Q: What does GGA-PBE give for Al3 Ga1 N4 in Pm (ordering with Pm symmetry, 33% of pairs unlike)?
A: The energy relative to the Pmc21 order with 42% unlike pairs is 1.621 meV/atom.